| Crystal | Space group | System | Theory | Remark | Result |
|---|---|---|---|---|---|
| (101) surface of α-cristobalite SiO2 with 4.9 Q³ silanols/nm² | - | band of the symmetric C-H stretch of CH3 bonded to N (6 modes per cell) at the reacting site after the step O-H* + Mo(NMe2)4 → O-Mo(NMe2)3* + HNMe2, 1.6 nm² cell | GGA-PBEsol | not checked against measurements; the product may have lower forms; rough, from few k-points | IIR per cell (in-plane, x + y) 370 km/mol |
| clean Pt(111) | - | Si atom (bonded to 2 N and 2 C) of intact adsorbed SiMe2(NMe2)2, coverage 0.94 per nm² | r2SCAN+rVV10 | - | d_Si-N 1.81 Å; smallest bonded Si–C distance 1.85 Å; length of the longest silicon–carbon bond 1.87 Å; vertical offset Δz from the highest non-H atom of the pre-adsorption surface 3.2 Å |
| Al-N bond breaking by OH⁻(aq) in AlN modeled as an AlF2(H2O)-NHAl(OH)2(H2O) cluster | - | 3 further explicit waters, etchant at 1 mol/L, hydrolysis | ωB97M-V/C-PCM//B3LYP-D4 | this method missed its lab check; the change with temperature is unreliable; the metal has fewer neighbors than in many solids, so may react far more easily than its film; the metal may hold too few waters; ωB97M-V's barriers on metals are below measured ones; forms with a further bridge, which can be much lower, were left out | common logarithm of the transition-state theory (TST) rate per bond per second in 1 molar etchant at 80 °C 9.0 |
| the reaction HCOOH* → HCOO* + H* on Ir(111) precovered with 1.9 (MeCp) per nm² | - | 1.61 nm² cell | optB88-vdW//rev-vdW-DF2 | not checked against measurements | reaction energy for separately adsorbed reactants and products -0.64 eV |
| SrF2 surface with (111) orientation | - | reaction Sr(CO)* + CO(g) → Sr(CO)2* at a top Sr atom (originally bonded to 7 F), 1.29 nm² cell | rev-vdW-DF2//r2SCAN+rVV10 | not checked against measurements; a state may be metastable | energy of reaction for ligand uptake 1.62 eV |
| amorphous In-Ga-Zn oxide (In:Ga:Zn = 10:1:1) | - | O atom (bonded to 2 In and 1 Ga; 2.83 Å from the defect) at an O vacancy holding one H (charge +1; as H on metal; the missing O was bonded to 3 In and 1 Ga; nearest metals Ga at 1.9 Å, In at 2.3 Å, In at 2.5 Å, In at 2.8 Å and In at 3.5 Å) | LAK on r2SCAN geometries | such values missed their lab check; a learned potential made the glass | oxygen-17 quadrupolar coupling C_Q -3.06 MHz |
| 4H-SiC(0001) with one OH on every top-layer Si atom | - | ordered monolayer of the silanetriol C12H25F3O3Si (O-H* + R-Si(OH)3 → O-Si(OH)2R* + H2O, R = 12,12,12-trifluorododecyl), 4.88 molecules per nm², 2 per cell | optB88-vdW on rev-vdW-DF2 geometries | this kind of calculation missed its lab check; on the hexagonally stacked one of this polytype's two terraces; such changes were mostly too negative; the silanes aren't cross-linked; the uncoated slab has two close forms, which differ in work function | change in work function after coating, taken as the vacuum-level step with band bending neglected 2.66 eV |
| F-43m AlP with [Si_Al] = 1.5×10²¹ cm⁻³ (6.25% of Al sites) | - | periodic array of neutral dopants, at the undoped r2SCAN lattice, no spin-orbit coupling | HSE06 on r2SCAN geometries | not checked against measurements | EF relative to the CB edge 0.497 eV |
| rhodium metal | No. 225 | 2D triangular Rh_10 cluster adsorbed on the (111) facet, unreconstructed, one layer high on the crystal's own sites, 6×6 cell, bounded by B steps (triangular microfacets) | GGA-PBEsol | - | relaxation energy (unrelaxed minus relaxed) 0.67 eV; mean intra-island bond length 2.587 Å; mean height relative to the bare terrace 2.09 Å |
| hydroxylated h-La2O3(0001) with 10.0 OH/nm² | - | reaction OH* + AcOH → OAc* + H2O (surface group's replacement), 1.20 nm² cell | r2SCAN+rVV10 | not checked against measurements; no saddle was found; the product isn't quite the equation's | activation energy from the start of the reaction path 0.00 eV; maximum uphill energy along the full pathway through desorption, from any state to any later one 0.47 eV |
| ZnO(10-10) (wurtzite), hydroxylated, with 3.0 terminal OH/nm², 3.0 bridging OH/nm² and 3.0 H2O/nm² | - | surface O atom (bonded to H and Zn, and to Zr of the adsorbate; donating an H bond to O; level with the adsorbate-free surface's top heavy atom; one of 2 alike) beside the adsorbed product of the step O-H* + ZrCl4 → O-ZrCl3* + HCl, coverage 0.75 per nm² | r2SCAN+rVV10 | the product may have lower forms | d_O-H 1.00 Å; d_O-Zn 1.97 Å; bond length between surface O and adsorbate Zr 2.03 Å; H···O hydrogen-bond length (as donor) 1.73 Å |
| corundum (aluminum oxide) | - | oxygen-site fluorine paired with aluminum-site zirconium, charge -2, atom: Zr with 5 O at 2.10 to 2.47 Å, 1 F at 2.20 Å and 1 Al at 2.60 Å, part of the defect | r2SCAN ΔSCF | such values missed their lab check, which had only other elements | Zr 3d BE shift referenced to the zirconium-on-aluminum defect with charge +1 -4.87 eV; Zr 3d initial-state CLS vs. Zr_Al (q = +1) -4.16 eV; final-state screening term in ΔEB(Zr 3d) relative to Zr_Al(q = +1) -0.71 eV |